First-principles data

- TiZrCu [I4mm]: GGA-PBEsol resistivity at 300 K 26.9 μΩ cm
- Ni2Ga2Ge [P-3m1]: r²SCAN resistivity at 300 K 13.5 μΩ cm
- AgCu7 [Fm-3m]: r²SCAN resistivity at 300 K 2.2 μΩ cm
- Hf3Zn [P4/mmm]: GGA-PBEsol resistivity at 300 K 38.7 μΩ cm
- Mo7Ge [Pm-3]: GGA-PBEsol resistivity at 300 K 51.0 μΩ cm
- CuSiP2 [P-4m2]: r²SCAN resistivity at 300 K 26.2 μΩ cm
- Mo3Al5 [Cmmm], on the lattice of Ta3Al5: GGA-PBEsol resistivity at 300 K 90.0 μΩ cm
- orthorhombic WP2, +6.75% [010]/[100] shear strain: r²SCAN resistivity at 300 K 36.4 μΩ cm